DFT results

Crystal & Symmetry & Case & Method & net spin magnetic moment per cell [μB] & Largest local magnetic moment (spin contribution) [μB] \\
\hline
MgGeO3 ilmenite & - & Au_Ge defect, on 1 of 14 sublattice sites & r²SCAN & 1 & 0.380 \\
Sn3O4 & P2_1/c & Mo_Sn defect (3-fold site), on 1 of 12 sublattice sites & r²SCAN & 2 & 1.360 \\